{"compound": "RbBrCl2", "space_group": "P63/mmc", "system": "Se substituting for Br, 1 in 8", "method": "SCAN+rVV10", "theoretical widest gap near the Fermi level [eV]": 1.505, "theoretical gap between filled and empty levels [eV]": 0.000}
{"compound": "MoSe3TeW", "space_group": "P-6m2", "method": "r2SCAN+rVV10", "theoretical widest gap near the Fermi level [eV]": 0.616, "theoretical gap between filled and empty levels [eV]": 0.616}
{"compound": "InN8Sc7", "space_group": "Pmmm", "system": "C(N) defect (site 2 of 5), 1 in 16", "method": "HSE06", "remark": "doubtful", "theoretical widest gap near the Fermi level [eV]": 0.758, "net spin moment of the cell [μB]": 0.000, "largest spin moment on one atom [μB]": 0.000}
{"compound": "La2O6PbSn", "space_group": "R3", "method": "r2SCAN+rVV10", "theoretical widest gap near the Fermi level [eV]": 2.938, "theoretical gap between filled and empty levels [eV]": 2.938}
{"compound": "Al2O4Zn spinel", "space_group": "Fd-3m", "system": "Cr(Al) defect, 1 in 8", "method": "r2SCANh", "theoretical widest gap near the Fermi level [eV]": 4.868, "theoretical gap between filled and empty levels [eV]": 4.868, "net spin moment of the cell [μB]": 3, "largest spin moment on one atom [μB]": 2.595}
{"compound": "As3Be2PSn2", "space_group": "C2", "system": "Te(P) defect, 1 in 6", "method": "HSE06", "theoretical widest gap near the Fermi level [eV]": 1.267, "theoretical gap between filled and empty levels [eV]": 0.000}
{"compound": "Cd3Zn3Se2Te4", "space_group": "P3m1", "method": "r2SCANh", "theoretical widest gap near the Fermi level [eV]": 1.209, "theoretical gap between filled and empty levels [eV]": 1.209}
{"compound": "Ca2CuMg2P3", "space_group": "P63/mmc", "system": "Mg(Cu)[0] defect, 48-atom cell", "method": "PBEsol", "remark": "doubtful", "theoretical widest gap near the Fermi level [eV]": 0.315}